α-cristobalite SiO2(101) at a hydroxyl coverage of 4.9 nm⁻² (one OH per silanol Si), reaction O-H* + Ti(NEtMe)4 → O-Ti(NEtMe)3* + HNEtMe (first ligand exchange), in-plane supercell area of 1.63 nm²; HSE06-D3(BJ)//r2SCAN+rVV10 (remark: the saddle covers only a later part of the step); computed electronic gap of the thin slab model with its surface states in the TS structure: 4.43 eV